Formula, System, Functional, Remark, Result
defect complex V_O + 2 H near the heterointerface of an amorphous Al2O3 film on amorphous InGa3Zn2O8, "in the amorphous Al2O3, 0.4 Å away from interface 2", hybrid DFT (HSE06), one site in one model; the passivant doesn't stay bonded at the defect; includes a wider rearrangement of the stack; an unsure charge correction; this method missed its lab check, thermodynamic transition level ε(+4/+2) relative to the valence band maximum of amorphous InGa3Zn2O8 2.81 eV
O vacancy plus added NH near the interface between amorphous HfO2 and the amorphous InGa3Zn2O8 beneath it, "in the amorphous HfO2, 0.2 Å away from interface 1", DFT (r2SCAN), one site in one model; a metastable level in HSE06; the glass itself may hold the carrier; the same calculation in HSE06 missed its lab check, thermodynamic transition level ε(+1/0) relative to the valence band maximum of amorphous InGa3Zn2O8 0.97 eV